VCa2O4 [Pbam] by GW (G0W0 from r2SCAN) => calculated direct band gap 2.43 eV, calculated band gap in the presence of spin-orbit coupling 2.31 eV, separation of the spin-resolved valence band edges Ev↑ and Ev↓ 1.91 eV, absolute energy difference between the majority- and minority-spin CBMs 0.58 eV, QP weight at the VBM 0.70, CBM quasiparticle weight Z 0.70
Np3MnN6 [Cmc2_1] by HSE06 hybrid DFT => calculated direct band gap 0.52 eV
KLuW2O8 [C2/c] by HSE06 hybrid DFT => calculated direct band gap 5.10 eV, calculated band gap in the presence of spin-orbit coupling 5.05 eV, calculated minimum vertical band gap in the presence of SOC 5.08 eV
Rh3Tl2LiF12 [R-3m] by HSE06 hybrid DFT => calculated direct band gap 3.46 eV, calculated band gap in the presence of spin-orbit coupling 3.36 eV, calculated minimum vertical band gap in the presence of SOC 3.36 eV
CoLi2O3 [C2/m] by HSE06 hybrid DFT => calculated direct band gap 2.82 eV
RaKAsS4 [P2_1/m] by r2SCAN+rVV10 => calculated direct band gap 2.16 eV, calculated band gap in the presence of spin-orbit coupling 2.16 eV
GaICl6 [P2_1] by HSE06 hybrid DFT => calculated direct band gap 3.48 eV, calculated band gap in the presence of spin-orbit coupling 3.33 eV, calculated minimum vertical band gap in the presence of SOC 3.37 eV
CuInUSe3 [Cmcm] by HSE06 hybrid DFT => calculated direct band gap 1.44 eV